DFT results

marcasite-type RuSb$_2$ in Pnnm, no. 58, -1% biaxial strain in the (001) plane / PET-OMat-S+D3(BJ) (machine-learned potential) / lowest zone-centre optic mode frequency (negative when imaginary): 87.72 cm-1
Cd3Hg3Be5ZnS12 in P31m / DFT (PBE) / calculated min. direct gap: 0.809 eV